amorphous InGaZnO₄ with a low mass density of 4.75 g cm⁻³, O atom (bonded to 1 In, 1 Ga and 1 Zn at 1.82 to 2.10 Å) (the higher in coupling of 2 such), undefected host, quenched structure no. 8 by HSE06 on r2SCAN geometries (remark: such values missed their lab check; a learned potential made the glass) → nuclear quadrupole coupling constant C_Q of ¹⁷O 6.05 MHz
a-InGaO (In:Ga = 3:1), O atom (bonded to 4 In; 3.31 Å from the defect) at interstitial H (charge -1; as a hydroxyl; nearest metals In at 2.6 Å, In at 2.6 Å, In at 3.2 Å, Ga at 3.2 Å and In at 3.3 Å) by LAK on r2SCAN geometries (remark: such values missed their lab check; a learned potential made the glass; it may ionize in a larger cell; metals trap two of the electrons, and in HSE06 such forms are almost never as stable as charge +1) → nuclear quadrupole coupling constant C_Q of ¹⁷O 2.35 MHz
amorphous In-Ga oxide (In:Ga = 1:1), O atom (bonded to 2 In and 1 Ga; 3.88 Å from the defect) at interstitial H (charge -1; as a hydroxyl; nearest metals Ga at 2.3 Å, In at 2.5 Å, In at 2.8 Å, In at 3.1 Å and In at 3.4 Å) by LAK on r2SCAN geometries (remark: such values missed their lab check; a learned potential made the glass; metals trap two of the electrons, and in HSE06 such forms are almost never as stable as charge +1; includes a lasting rearrangement of the glass) → nuclear quadrupole coupling constant C_Q of ¹⁷O 4.09 MHz
amorphous phase of In-Ga-Zn-O with 3:2:1 cation stoichiometry, O atom (bonded to 2 In and 1 Zn at 1.95 to 2.16 Å), undefected host, quenched structure no. 2 by DFT (r2SCAN) (remark: such values missed their lab check; a learned potential made the glass) → nuclear quadrupole coupling constant C_Q of ¹⁷O 3.13 MHz, quadrupolar asymmetry parameter ηQ 0.71
amorphous phase of In-Ga-Zn-O with 3:1:2 cation stoichiometry, O atom (bonded to 1 In, 1 Ga and 2 Zn; 2.22 Å from the defect) at interstitial H (charge -1; as H on metal; nearest metals Zn at 1.8 Å, In at 1.8 Å, Ga at 2.3 Å, Zn at 2.6 Å and In at 3.5 Å) by LAK on r2SCAN geometries (remark: such values missed their lab check; a learned potential made the glass; usually not the lowest form at this charge) → nuclear quadrupole coupling constant C_Q of ¹⁷O -2.86 MHz